* Ca2(O2)Cl3 (space group C2/m): r2SCAN O quadrupolar coupling magnitude 13.6 MHz, highest NQR transition frequency for O 3.61 MHz
* NaCu2NbS4 (space group Ama2): r2SCAN Nb quadrupolar coupling magnitude 31.2 MHz, highest NQR transition frequency for Nb 5.19 MHz
* CaHf(BO3)2 (space group R-3): r2SCAN Hf quadrupolar coupling magnitude 593 MHz, highest NQR transition frequency for Hf 127 MHz, EFG V_zz (B) 2.74 ×10²¹ V/m², B-site field-gradient asymmetry parameter 0.00, B quadrupolar coupling magnitude 2.69 MHz, highest NQR transition frequency for B 1.35 MHz
* Cs2CuBr5 (space group I4mm): r²SCAN+rVV10 Cu quadrupolar coupling magnitude 72.6 MHz, highest NQR transition frequency for Cu 36.3 MHz
* CsLiUCl5 (space group C2/c): r²SCAN+U Li quadrupolar coupling magnitude 0.020 MHz, highest NQR transition frequency for Li 0.011 MHz
* LaAg10Zn2 (space group Fmmm): r2SCAN Zn quadrupolar coupling magnitude 5.61 MHz, highest NQR transition frequency for Zn 1.68 MHz
* CaMg2Zn6 (space group P6/mmm): r2SCAN Mg quadrupolar coupling magnitude 0.877 MHz, highest NQR transition frequency for Mg 0.263 MHz, EFG V_zz (Zn) 7.03 ×10²¹ V/m², Zn-site field-gradient asymmetry parameter 0.64, Zn quadrupolar coupling magnitude 20.7 MHz, highest NQR transition frequency for Zn 5.82 MHz
* KVO(PO4) (space group P212121): r²SCAN+U V quadrupolar coupling magnitude 8.14 MHz, highest NQR transition frequency for V 1.74 MHz, EFG V_zz (P) 1.38 ×10²¹ V/m², P-site field-gradient asymmetry parameter 0.18
* Ba2CaSn2Sb4 (space group C2/m): r²SCAN+rVV10 Ca quadrupolar coupling magnitude 1.57 MHz, highest NQR transition frequency for Ca 0.313 MHz, EFG V_zz (Sn) 9.57 ×10²¹ V/m², Sn-site field-gradient asymmetry parameter 0.93
* CaBi2S4 (space group Cmcm): r²SCAN+rVV10 Bi quadrupolar coupling magnitude 104 MHz, highest NQR transition frequency for Bi 17.2 MHz
* ErMn2Ge2 (space group I4/mmm): r2SCAN Ge quadrupolar coupling magnitude 41.0 MHz, highest NQR transition frequency for Ge 6.83 MHz
* CuAuGa2Se4 (space group I-42m): r2SCAN Ga quadrupolar coupling magnitude 7.02 MHz, highest NQR transition frequency for Ga 3.51 MHz, EFG V_zz (Se) -18.1 ×10²¹ V/m², Se-site field-gradient asymmetry parameter 0.72
* Bi2CuRuO6 (space group P21/c): r²SCAN+U Cu quadrupolar coupling magnitude 23.0 MHz, highest NQR transition frequency for Cu 12.9 MHz, EFG V_zz (Ru) 3.31 ×10²¹ V/m², Ru-site field-gradient asymmetry parameter 0.96, Ru quadrupolar coupling magnitude 36.8 MHz, highest NQR transition frequency for Ru 9.81 MHz
* Ca4Bi2O (space group I4/mmm): r²SCAN+rVV10 O quadrupolar coupling magnitude 1.85 MHz, highest NQR transition frequency for O 0.554 MHz
* CuAsS2 (space group Pna21): r2SCAN As quadrupolar coupling magnitude 142 MHz, highest NQR transition frequency for As 72.8 MHz
* Sc2Rh5GaB2 (space group P4/mbm): r2SCAN Ga quadrupolar coupling magnitude 22.3 MHz, highest NQR transition frequency for Ga 11.1 MHz, EFG V_zz (B) -0.34 ×10²¹ V/m², B-site field-gradient asymmetry parameter 0.76, B quadrupolar coupling magnitude 0.335 MHz, highest NQR transition frequency for B 0.183 MHz
* CrMn6Ge6 (space group P6/mmm): r2SCAN Mn quadrupolar coupling magnitude 47.3 MHz, highest NQR transition frequency for Mn 13.9 MHz
* Rb3La3PuSe8 (space group R-3m): r²SCAN+rVV10 La quadrupolar coupling magnitude 30.3 MHz, highest NQR transition frequency for La 6.45 MHz
* BaSbBr (space group P21/m): r²SCAN+rVV10 Sb quadrupolar coupling magnitude 646 MHz, highest NQR transition frequency for Sb 193 MHz, EFG V_zz (Br) -4.27 ×10²¹ V/m², Br-site field-gradient asymmetry parameter 0.32, Br quadrupolar coupling magnitude 31.9 MHz, highest NQR transition frequency for Br 16.2 MHz
* Ge2SbO6 (space group C2/c): r2SCAN Sb quadrupolar coupling magnitude 53.1 MHz, highest NQR transition frequency for Sb 14.6 MHz
* Sc4IrBi2 (space group I4/mcm): r2SCAN Bi quadrupolar coupling magnitude 266 MHz, highest NQR transition frequency for Bi 44.3 MHz
* ScVFe2 (space group P4/mmm): r2SCAN V quadrupolar coupling magnitude 0.098 MHz, highest NQR transition frequency for V 0.021 MHz, EFG V_zz (Fe) -0.26 ×10²¹ V/m², Fe-site field-gradient asymmetry parameter 0.00
* BaN2F (space group Pmmn): r2SCAN N quadrupolar coupling magnitude 2.47 MHz, highest NQR transition frequency for N 2.39 MHz, EFG V_zz (F) 0.24 ×10²¹ V/m², F-site field-gradient asymmetry parameter 0.01
* BaCuGaP2 (space group C2/m): r2SCAN Cu quadrupolar coupling magnitude 12.6 MHz, highest NQR transition frequency for Cu 6.33 MHz, EFG V_zz (Ga) 2.83 ×10²¹ V/m², Ga-site field-gradient asymmetry parameter 0.65, Ga quadrupolar coupling magnitude 11.7 MHz, highest NQR transition frequency for Ga 6.25 MHz
* CaCu2F8 (space group I422): r2SCAN Cu quadrupolar coupling magnitude 129 MHz, highest NQR transition frequency for Cu 64.3 MHz, EFG V_zz (F) 20.6 ×10²¹ V/m², F-site field-gradient asymmetry parameter 0.12
* GaBi (space group P4/nmm): r²SCAN+rVV10 Bi quadrupolar coupling magnitude 52.8 MHz, highest NQR transition frequency for Bi 8.80 MHz
* CaLa2Cu2 (space group P4/mbm): r2SCAN La quadrupolar coupling magnitude 20.4 MHz, highest NQR transition frequency for La 4.32 MHz, EFG V_zz (Cu) -4.16 ×10²¹ V/m², Cu-site field-gradient asymmetry parameter 0.86, Cu quadrupolar coupling magnitude 22.1 MHz, highest NQR transition frequency for Cu 12.4 MHz
* Sr2Mg6Al3 (space group P-62m): r2SCAN Al quadrupolar coupling magnitude 3.18 MHz, highest NQR transition frequency for Al 0.858 MHz
* SrZnAs2 (space group Pnma): r2SCAN Zn quadrupolar coupling magnitude 3.36 MHz, highest NQR transition frequency for Zn 0.965 MHz
* CaLa2Co9 (space group R-3m): r2SCAN La quadrupolar coupling magnitude 37.7 MHz, highest NQR transition frequency for La 8.08 MHz
* C10H12ClN3O3S (space group Cc): r²SCAN+rVV10 Cl quadrupolar coupling magnitude 5.00 MHz, highest NQR transition frequency for Cl 2.64 MHz
* Mg2ZnGa (space group P4/mmm): r2SCAN Zn quadrupolar coupling magnitude 1.91 MHz, highest NQR transition frequency for Zn 0.572 MHz, EFG V_zz (Ga) -2.25 ×10²¹ V/m², Ga-site field-gradient asymmetry parameter 0.00, Ga quadrupolar coupling magnitude 9.29 MHz, highest NQR transition frequency for Ga 4.65 MHz